compound, case, method, remark, "log10 of the reaction probability per collision from the gas (300 °C, if the layer doesn't block it)"
dissociation of adsorbed MoO₂Cl₂ into adsorbed MoOCl₂ and O on O-precovered Mo(110) (10.7 O atoms per nm²), 1.12 nm² of surface per periodic cell, harmonic transition-state theory on r2SCAN+rVV10//rev-vdW-DF2, "the same calculation in rev-vdW-DF2 missed its lab check on clean surfaces' barriers; the layer has a lower arrangement that the search missed; the barrier may be far too high, as the path may not begin at the reactant's lowest pose; the layer rearranges into a higher form than its reference, and a lower one may exist; may be too fast, as any rise to the separated fragments isn't counted", 0.0
reaction Rh(C2H4)2(Cp)* → Rh(cyclo[CCHCHCHCH])(C2H4)2* + H* on Rh(111) precovered with 5.1 H per nm², 1.57 nm² of surface per periodic cell, harmonic transition-state theory on RPBE//rev-vdW-DF2, "any barrier to entering the layer is left out; may be too fast, as any rise to the separated fragments isn't counted", -11.2
"H transfer from adsorbed Si₂H₆ to the surface, leaving adsorbed SiH₃SiH₂, on Si-terminated C54-TiSi₂(111) already bearing 4.4 CH₃CH(CH₃)O per square nanometer", 1.36 nm² of surface per periodic cell, harmonic transition-state theory on optB88-vdW//rev-vdW-DF2, "the same calculation in rev-vdW-DF2 missed its lab check on clean surfaces' barriers; the layer has a lower arrangement that the search missed; the surface itself rearranges; counts from the reactant's rearranged layer; the top may be too high, as its layer is in a higher form than the reactant's; the search may have missed a lower arrangement of the layer; the barrier may be far too high, as the top wasn't joined to the reactant; no saddle, as the path falls straight to the products; further bonds break past the saddle", -13.9
the reaction (CH3)2NNH2* → CH3N(CH2)NH2* + H* on Ir(111) precovered with 11.6 F per nm², 1.03 nm² cell, harmonic transition-state theory on optB88-vdW//rev-vdW-DF2, "the same calculation in rev-vdW-DF2 missed its lab check on clean surfaces' barriers; any barrier to entering the layer is left out; may be too fast, as any rise to the separated fragments isn't counted", 0.0